formula  symmetry  system  method  result
A-La2O3  -  germanium-fluorine pair (Ge_La–F_O), charge +2, on the O site with 6 La at 2.73 Å, atom: Ge with 4 O at 1.78 to 1.81 Å, part of the defect  r2SCAN meta-GGA  Ge Bader charge q (ground state) 2.37 e
WN  Pm-3m  interstitial Ge  r2SCAN meta-GGA  Bader charge on Ge 2.21 e; local magnetic moment on Ge 0 μ_B; relaxation volume ΔV_rel 11.0 Å3; nearest Ge–N separation 1.95 angstrom
Ni2Si  Pnma  germanium diffusion via vacancies, Ni sublattice, paired with V_Ni, lattice parameters b < a < c  r2SCAN meta-GGA  net Bader charge of the Ge atom in the transition state -0.10 e; Ge magnetic moment at the saddle point 0 μ_B; saddle-point relaxation volume 6.0 Å3; shortest Ge-Ni interatomic distance at the saddle point 2.28 angstrom; shortest Ge-Si interatomic distance at the saddle point 2.31 angstrom